Within GGA-PBEsol, Fe2CoPt (P-6m2) is found to have an energy of formation of 0.04 eV/atom.
Within GGA-PBEsol, MoTeSeF (P2/m) (1 + 1 superlattice) (remark: doubtful: the cells may differ in a second way, such as a distortion that only some of them made, so their differences needn't come from the stated change) is found to have a volume of 17.7 Å³/atom.
Within HSE, TiPt4 (R-3m) is found to have an energy of formation of -0.42 eV/atom.
Within rVV10, Mn2AlGa (P4/mmm) is found to have a volume of 13.3 Å³/atom.